DFT results

Task: estimate the HSE06-D3(BJ)//r²SCAN+rVV10 result for the etch step (*N)2TiF2 + H2O(g) → (*N)TiF2(OH) + *NH (H2O breaking the Ti-N back bond; once the site has reacted with 1 HF; Ti in place of the reacting Si atom; the site also has a dative bond to *NH2) on (0001)-oriented β-Si<sub>3</sub>N<sub>4</sub> covered by NH<sub>2</sub> and NH species at respective areal densities of 6.0 and 6.0 per nm² (simulation box with 1.50 nm² in-plane area) (remark: r2SCAN+rVV10 missed its lab check on barriers).
Answer: activation barrier (from the adsorbed state) 0.65 eV, transition-state energy (relative to the separated reactants) 0.16 eV and reverse barrier 0.27 eV

Q: What does rev-vdW-DF2//r²SCAN+rVV10 give for the reaction AsH3(g) → AsH2* + H* (dissociative adsorption) at the two atoms of one dimer (bare Si and bare Si) on clean Si(001)-(2×1) with a subsurface Sb atom under the reaction site (slab model with a 2.36 nm² lateral cell) (remark: r2SCAN+rVV10 missed its lab check on barriers; its electronic state is in doubt)?
A: The activation barrier (from the adsorbed state) is 0.66 eV, the transition-state energy (relative to the separated reactants) is -0.19 eV and the reverse barrier is 1.86 eV.